Calculated properties

ZrTi₃Sn₂C₂ in P3m1, #156 by r2SCAN meta-GGA => magnetic moment per atom 0.00 μB per atom
PbAlIO6 in P312 by r2SCAN meta-GGA => magnetic moment per atom 0.00 μB per atom